First-principles data

- Ba$_{2}$Cu(PO$_{4}$)$_{2}$ [C2/m]: r2SCAN meta-GGA electron effective mass for density of states calculations 13 mₑ, effective density of states for electrons at T = 300 K 1.2e+21 cm⁻³, E(next same-spin CB) − E(lowest CB) 2.69 eV, valence-band hole effective mass 15 mₑ, hole density-of-states effective mass 11 mₑ, N$_{v}$ at 300 K 9.5e+20 cm⁻³
- BiIn$_{2}$Se$_{4}$ [I4/m]: r2SCAN+rVV10 electron effective mass for density of states calculations 2.6 mₑ, effective density of states for electrons at T = 300 K 1.1e+20 cm⁻³, E(next same-spin CB) − E(lowest CB) 0.61 eV, valence-band hole effective mass 2.2 mₑ, hole density-of-states effective mass 3.0 mₑ, N$_{v}$ at 300 K 1.3e+20 cm⁻³
- Ac$_{2}$TeS$_{2}$ [P$\bar{3}$m1]: r2SCAN+rVV10 electron effective mass for density of states calculations 0.99 mₑ, effective density of states for electrons at T = 300 K 2.5e+19 cm⁻³, splitting between the lowest and second-lowest conduction bands 1.09 eV, valence-band hole effective mass 0.78 mₑ, hole density-of-states effective mass 0.75 mₑ, N$_{v}$ at 300 K 1.6e+19 cm⁻³
- YPdScSe3 [Cmcm]: r2SCAN meta-GGA electron effective mass for density of states calculations 1.1 mₑ, effective density of states for electrons at T = 300 K 2.9e+19 cm⁻³, splitting between the lowest and second-lowest conduction bands 0.19 eV, valence-band hole effective mass 0.66 mₑ, hole density-of-states effective mass 1.2 mₑ, N$_{v}$ at 300 K 3.4e+19 cm⁻³